{"formula": "clean (10-10) surface of ruthenium", "case": "reaction MoO2Cl2 → MoO2Cl* + Cl* at a full inhibitor layer of (dimethylamino)trimethylsilane (bound by SiMe3(NMe2) → SiC5H14N* + ½ H2; 2.2 per nm²), 0.92 nm² slab cell, gas phase at 10 Pa", "xc": "transition-state theory on rev-vdW-DF2//r2SCAN+rVV10", "remark": "not checked against measurements; its electronic state is in doubt; r2SCAN+rVV10's magnetism here may be an artefact; the product can fall back, so it assumes a further step that takes 1 s; with estimated vibrations", "log10 of the net rate per site in s⁻¹, ignoring competing reactions (250 °C)": 0.6, "log10 of the net rate per site in s⁻¹, ignoring competing reactions (400 °C)": 0.5, "log10 of the net rate per site in s⁻¹, ignoring competing reactions (550 °C)": 0.4}
{"formula": "amorphous HfO2 with 6.7 OH per nm²", "case": "reaction O-H* + Hf(NMe2)4 → O-Hf(NMe2)3* + HNMe2 (Hf(NMe2)4 = tetrakis(dimethylamido)hafnium) at a full inhibitor layer of HCOOH (bound by HCOOH + OH* → CHO2* + H2O; 6.7 per nm²), less one molecule per cell,, 1.19 nm² cell, gas at 10 Pa", "xc": "transition-state theory on rev-vdW-DF2//r2SCAN+rVV10", "remark": "not checked against measurements; a lower path may exist; an unconfirmed saddle; one patch of a glass that a learned potential made; other bonds change too; the inhibitors move aside, over an unknown barrier; with estimated vibrations", "log10 of the net rate per site in s⁻¹, ignoring competing reactions (150 °C)": 1.5, "log10 of the net rate per site in s⁻¹, ignoring competing reactions (250 °C)": -0.1, "log10 of the net rate per site in s⁻¹, ignoring competing reactions (350 °C)": -1.1}
{"formula": "methylated amorphous SiO2 (a model of SiOCH), with 2.8 Si-CH3 and 1.4 OH per nm²", "case": "reaction O-H* + AlHMe2 → O-AlMe2* + H2 (AlHMe2 = hydridodimethylaluminium) at a full inhibitor layer of (dimethylamino)trimethylsilane (bound by SiMe3(NMe2) + H* → SiC3H9* + C2H7N; 0.7 per nm²), 1.45 nm² cell, gas at 10 Pa", "xc": "transition-state theory on optB88-vdW//r2SCAN+rVV10", "remark": "not checked against measurements; one patch of a glass that a learned potential made; the slab may have a lower form; with estimated vibrations", "log10 of the net rate per site in s⁻¹, ignoring competing reactions (150 °C)": -5.5, "log10 of the net rate per site in s⁻¹, ignoring competing reactions (250 °C)": -4.8, "log10 of the net rate per site in s⁻¹, ignoring competing reactions (350 °C)": -4.2}
{"formula": "TiN(111), with a full layer of O in the places of the next N, and H on one O in three", "case": "reaction O-[C6H11]* + Hf(NMe2)4 → O-Hf(NMe2)3* + [C6H11]NMe2 (Hf(NMe2)4 = tetrakis(dimethylamido)hafnium) at a full inhibitor layer of 3-hexyne (bound by hexyne + H* → C6H11*; 3.1 per nm²), 1.62 nm² cell, gas at 10 Pa", "xc": "transition-state theory on optB88-vdW//r2SCAN+rVV10", "remark": "not checked against measurements; from a constrained structure, not a true saddle; other bonds change too; the final products' energy is unknown; with estimated vibrations", "log10 of the net rate per site in s⁻¹, ignoring competing reactions (150 °C)": -70.2, "log10 of the net rate per site in s⁻¹, ignoring competing reactions (250 °C)": -57.8, "log10 of the net rate per site in s⁻¹, ignoring competing reactions (350 °C)": -49.4}
{"formula": "amorphous MoO3 with 4.1 OH per nm² (a model of molybdenum's native oxide)", "case": "reaction Ru(EtCp)2 → C14H17Ru* + H* (by C-H scission; Ru(EtCp)2 = bis(ethylcyclopentadienyl)ruthenium) at a full inhibitor layer of 3-hexyne (bound by hexyne + H* → C6H11*; 2.7 per nm²), 1.46 nm² cell, gas at 10 Pa", "xc": "transition-state theory on optB88-vdW//r2SCAN+rVV10", "remark": "not checked against measurements; a higher saddle may lie on the way; its electronic state is in doubt; no saddle was found; one patch of a glass that a learned potential made; the product can fall back, so it assumes a further step that takes 1 s; the products lie above the transition state; with estimated vibrations", "log10 of the net rate per site in s⁻¹, ignoring competing reactions (150 °C)": -12.1, "log10 of the net rate per site in s⁻¹, ignoring competing reactions (250 °C)": -12.4, "log10 of the net rate per site in s⁻¹, ignoring competing reactions (350 °C)": -12.7}
{"formula": "a-Si3N4 slab terminated by NH2 (4.3 nm⁻²) and NH (4.3 nm⁻²)", "case": "reaction [C8H18O3P]* + Mo(CO)6 → [C8H18O3P]Mo(CO)5* + CO at a full inhibitor layer of octylphosphonic acid (bound by OctPO3H2 + NH2* → PC8H18O3* + NH3; 4.3 per nm²), less one molecule per cell,, 1.16 nm² slab cell, gas phase at 10 Pa", "xc": "transition-state theory on r2SCAN+rVV10", "remark": "not checked against measurements; its edge-sharing tetrahedra may be unusually reactive; one patch of a glass that a learned potential made; the reference layer relaxed to a lower form; the slab has a lower form; with estimated vibrations", "log10 of the net rate per site in s⁻¹, ignoring competing reactions (150 °C)": -17.8, "log10 of the net rate per site in s⁻¹, ignoring competing reactions (250 °C)": -14.5, "log10 of the net rate per site in s⁻¹, ignoring competing reactions (350 °C)": -12.2}
{"formula": "bare W(110)", "case": "reaction AlMe2(OiPr) → AlMe(OiPr)* + Me* (AlMe2(OiPr) = isopropoxodimethylaluminium) at a full inhibitor layer of butanethiol (bound by BuSH → C4H9S* + ½ H2; 6.1 per nm²), less one molecule per cell,, 1.48 nm² cell, gas at 10 Pa", "xc": "transition-state theory on r2SCAN+rVV10", "remark": "not checked against measurements; from a constrained structure, not a true saddle; the inhibitors move aside, over an unknown barrier; the product can fall back, so it assumes a further step that takes 1 s; the reference layer relaxed to a lower form; the top may be a constrained point on the way into the layer; with estimated vibrations", "log10 of the net rate per site in s⁻¹, ignoring competing reactions (150 °C)": -4.3, "log10 of the net rate per site in s⁻¹, ignoring competing reactions (250 °C)": -5.8, "log10 of the net rate per site in s⁻¹, ignoring competing reactions (350 °C)": -7.4}
{"formula": "bare CoSi2(111), ending in a Si-Co-Si trilayer", "case": "reaction MoO2Cl2 → MoO2Cl* + Cl* at a full inhibitor layer of (dimethylamino)trimethylsilane (bound by SiMe3(NMe2) → SiC5H14N* + H*; 2.7 per nm²), 1.10 nm² cell, gas at 10 Pa", "xc": "transition-state theory on r2SCAN+rVV10", "remark": "not checked against measurements; from a constrained structure, not a true saddle; the inhibitors move aside, over an unknown barrier; the product can fall back, so it assumes a further step that takes 1 s; the top may be a constrained point on the way into the layer; with estimated vibrations", "log10 of the net rate per site in s⁻¹, ignoring competing reactions (250 °C)": -1.6, "log10 of the net rate per site in s⁻¹, ignoring competing reactions (400 °C)": -2.4, "log10 of the net rate per site in s⁻¹, ignoring competing reactions (550 °C)": -4.6}
{"formula": "bare Cu(111)", "case": "reaction [C4H9S]* + TiBr4 → Br* + [C4H9S]TiBr3 at a full inhibitor layer of butanethiol (bound by BuSH → C4H9S* + ½ H2; 6.1 per nm²), 1.48 nm² cell, gas at 10 Pa", "xc": "transition-state theory on r2SCAN+rVV10", "remark": "not checked against measurements; an inhibitor lifts off the surface, over an unknown barrier; from a constrained structure, not a true saddle; includes a rearrangement of the surface; the final products' energy is unknown; the top may be a constrained point on the way into the layer; with estimated vibrations", "log10 of the net rate per site in s⁻¹, ignoring competing reactions (250 °C)": -28.1, "log10 of the net rate per site in s⁻¹, ignoring competing reactions (400 °C)": -21.9, "log10 of the net rate per site in s⁻¹, ignoring competing reactions (550 °C)": -17.9}
{"formula": "a-Al2O3 with an OH site density of 7.2 sites/nm²", "case": "reaction O-[C3H9Si]* + MoO2(acac)2 → O-MoO(acac)2(O[C3H9Si])* (MoO2(acac)2 = bis(acetylacetonato)dioxomolybdenum) at a full inhibitor layer of (dimethylamino)trimethylsilane (bound by SiMe3(NMe2) + H* → SiC3H9* + C2H7N; 2.7 per nm²), 1.11 nm² slab cell, gas phase at 10 Pa", "xc": "transition-state theory on optB88-vdW//r2SCAN+rVV10", "remark": "not checked against measurements; one patch of a glass that a learned potential made; the product can fall back, so it assumes a further step that takes 1 s; the slab has a lower form; with estimated vibrations", "log10 of the net rate per site in s⁻¹, ignoring competing reactions (150 °C)": -18.0, "log10 of the net rate per site in s⁻¹, ignoring competing reactions (250 °C)": -18.0, "log10 of the net rate per site in s⁻¹, ignoring competing reactions (350 °C)": -17.9}
{"formula": "bare C54-phase TiSi2(001)", "case": "reaction C6H9* + H2O → hexyne + OH* at a full inhibitor layer of 3-hexyne (bound by hexyne → C6H9* + H*; 2.6 per nm²), 1.57 nm² slab cell, gas phase at 10 Pa", "xc": "transition-state theory on rev-vdW-DF2//r2SCAN+rVV10", "remark": "r2SCAN+rVV10 missed its lab check on layers' densities and losses; the slab has a lower form; with estimated vibrations", "log10 of the net rate per site in s⁻¹, ignoring competing reactions (150 °C)": -4.4, "log10 of the net rate per site in s⁻¹, ignoring competing reactions (250 °C)": -1.4, "log10 of the net rate per site in s⁻¹, ignoring competing reactions (350 °C)": -0.1, "log10 of the net rate per site in s⁻¹, ignoring competing reactions (450 °C)": 0.2}
{"formula": "Si0.5Ge0.5(100) surface with each dimer's Si bearing OH and its Ge bearing H, on alternate sides of the dimer row", "case": "reaction Ru(tmm)(CO)3 → Ru(tmm)(CO)2* + CO (Ru(tmm)(CO)3 = tricarbonyl(trimethylenemethane)ruthenium) at a full inhibitor layer of (dimethylamino)trimethylsilane (bound by SiMe3(NMe2) + H* → SiC3H9* + C2H7N; 3.3 per nm²), 1.22 nm² slab cell, gas phase at 10 Pa", "xc": "transition-state theory on optB88-vdW//r2SCAN+rVV10", "remark": "not checked against measurements; from a constrained structure, not a true saddle; one random arrangement of the alloy; the final products' energy is unknown; with estimated vibrations", "log10 of the net rate per site in s⁻¹, ignoring competing reactions (150 °C)": -69.5, "log10 of the net rate per site in s⁻¹, ignoring competing reactions (250 °C)": -56.5, "log10 of the net rate per site in s⁻¹, ignoring competing reactions (350 °C)": -47.7}